Simulation summary

Formula & Symmetry & Case & Theory & Remark & Result \\
\hline
carbon on the oxygen site with added hydrogen near the interface of a-HfO$_{2}$ on a-InGa$_{3}$Zn$_{2}$O$_{8}$ & - & d$_{int}$ = 1.9 Å (in a-InGa$_{3}$Zn$_{2}$O$_{8}$, from interface #1) & r2SCAN meta-GGA & one site in one model; includes a wider rearrangement of the stack; not checked against measurements & binding energy (positive if bound) relative to a free H atom (charge +1 before and after) 3.79 eV; binding energy (positive if bound) relative to a free H atom (charge 0 before and after) 2.68 eV; binding energy (positive if bound) relative to a free H atom (charge -1 before and after) 4.43 eV \\
WSi$_{2}$ (tungsten silicide) & I4/mmm & solute Ir atoms, chemical-potential range limited by precipitation of the pure elements or by vacancies forming spontaneously, without other compounds as competing phases & RPBE on r2SCAN geometries & the same calculation in r2SCAN missed its lab check; may not be converged with the cell's size; this route is in doubt & equilibrium activation energy of diffusion by W vacancies, from its most stable site (W-rich) 8.77 eV; equilibrium activation energy of diffusion by Si vacancies, from its most stable site (W-rich) 2.46 eV; equilibrium activation energy of diffusion by W vacancies, from its most stable site (Si-rich) 7.86 eV; equilibrium activation energy of diffusion by Si vacancies, from its most stable site (Si-rich) 4.28 eV \\
aqueous conversion of [Mo(C4H4O6)(H2O)3]⁺ (octahedral, quartet, ligand bound by 1 alcohol OH and 2 carboxyl O, protonated at alcohol O and coordinated alcohol O) to [Mo(C4H4O6)(H2O)4]⁺ (octahedral, quartet, ligand bound by 1 alcohol O and 1 carboxyl O, protonated at alcohol O and carboxyl O) & - & balanced by liquid water; ligand, in any protonation state: L-tartrate & ωB97M-V/SMD//B3LYP-D4 with no outer waters & not checked against measurements & standard Gibbs energy change at 25 °C 7.5 kJ/mol \\
gas-phase dissociation WCl5(thf)⁺ → WCl5⁺ + THF & - & thf: tetrahydrofuran & ωB97M-V//ωB97X-D3(BJ) & not checked against measurements; far from the other functionals & dissociation energy at 0 K 1.80 eV \\